Simulation summary

GGA-PBEsol run on Lu4S3O4 (space group Amm2) finished: enthalpy of formation = -2.90 eV atom⁻¹
SevenNet-l3i5 (machine-learned potential) run on tetragonal Sc2MnAgC (space group P4/mmm, No. 123), Va(Mn) (q = 0) defect, 30-atom cell, from the pure elements (remark: not the ground state) finished: E_f = 1.53 eV
DSH run on trigonal MgCd5S5Se (space group P3m1, No. 156), Sb(Se) defect, 1 in 4 finished: calculated gap between the highest occupied and lowest unoccupied levels = 0.000 eV
r²SCAN+D3(BJ) run on monoclinic ordered WS1.5Te0.5 (space group C2/m, No. 12), atomically thin sheet, 1 layer finished: cleavage energy Ecl = 0.46 J/m^2
SCAN+rVV10 run on monoclinic ordered Ca2CdAs0.5P0.5Sb (space group Cm, No. 8) finished: mixing energy relative to Ca2CdAsSb and Ca2CdPSb in the Cmc21 structure = 0.800 meV per atom
HSE run on InCu3O2 (space group Cmce), (110) surface, 11.4 Å film finished: ionisation energy = 4.69 eV
r²SCAN+rVV10 run on Mn12Si3Ge (space group Pm-3m) (remark: doubtful: the cell isn't fully relaxed) finished: enthalpy of formation = -0.22 eV atom⁻¹
HSE03 run on tetragonal Ta2CuAl5 (space group P4/mmm, No. 123), Au(Cu) defect, 1 in 4 finished: density of states within about 0.4 eV of the Fermi energy = 0.434 states/eV per atom
GGA-PBEsol run on orthorhombic Sr3Mg4Au4 (space group Immm, No. 71), Mg(Au) (q = 0) defect (8-fold site), 33-atom cell, from the pure elements finished: E_f = 1.75 eV
rMS-RPBEl run on La2PdPtGa4Al8 (space group I4/mmm) (remark: doubtful: the cell isn't fully relaxed) finished: density of states within about 0.4 eV of the Fermi energy = 0.221 states/eV per atom, mixing energy relative to LaPdGa2Al4 and LaPtGa2Al4 in the P4/mmm structure = 1.611 meV per atom
r²SCAN run on cubic ordered In0.75Ga0.25 (space group Pm-3m, No. 221) finished: unit-cell parameter a = 4.591 angstrom, crystallographic density Dx = 7.105 g/cm3, mean nearest-neighbor separation = 3.247 angstrom, mean interatomic distance between indium and its 12 nearest neighbouring atoms = 3.247 angstrom
r²SCAN+rVV10 run on monoclinic TiS3 (space group P2_1/m, No. 11), Ru(Ti) defect, 1 in 8 finished: substitution energy = 4.23 eV
HSE run on cubic NbPtCu4 (space group F-43m, No. 216) finished: calculated energy gap = 0.00 eV
HISS+SOC run on Fr4OCl2, (100) film, about 14 Å thick (on the ordered crystal's own axes) finished: calculated Eg^dir = 1.791 eV
TASK run on trigonal ScIn2Ga3N6 (space group P3m1, No. 156), Pb(Ga) defect (site 2 of 3), 16.7% Pb (remark: doubtful) finished: total magnetization of the cell = 0.020 μ_B, max. atomic spin moment ms = 0.008 μ_B
r²SCAN run on rhombohedral KTlI2 (space group R-3m, No. 166), (11-20)-oriented surface, 4.9 Å film finished: ionisation energy = 5.68 eV